Simulation summary

crystal & symmetry & system & functional & remark & result \\
\hline
Fe₃Al (triiron aluminide) & P6₃/mmc & (0001) surface, 10.3-Å-thick slab & DFT-PBEsol & - & surface energy σ 2.35 J m⁻² \\
Sr₂Mg₆Zn₃ & P6̄2m & (101̄0) surface, 14.7-Å-thick slab & WC & doubtful & DOS within ~0.2 eV of EF 0.607 states/eV per atom \\
Ti₇Bi & I4/mmm & V(Ti)× (next to 4 Bi and 8 Ti), supercell of 32 atoms, under bismuth-rich conditions & DFT-r2SCAN & - & formation energy E_f 0.34 eV \\
hcp barium & P6₃/mmc & (0001) surface, 10.7-Å-thick slab & DFT (LDA) & - & DOS within ~0.2 eV of EF 2.107 states/eV per atom \\